{"compound": "(2×1)-reconstructed Si(100) with one H on every dimer atom after H→Br exchange of 1.7 per nm²", "system": "1.18 nm² surface cell", "method": "rev-vdW-DF2//r2SCAN+rVV10", "remark": "r2SCAN+rVV10 missed its lab check on level shifts", "vacuum potential energy step change from the unmodified surface, relative to the deep-slab potential [eV]": 0.36}
{"compound": "rearranged variant of OH/a-SiO2 after 0.7 Cl-for-OH substitutions per nm²", "system": "1.45 nm² surface cell", "method": "r2SCAN+rVV10", "remark": "one patch of a glass that a learned potential made", "vacuum potential energy step change from the unmodified surface, relative to the deep-slab potential [eV]": 0.11}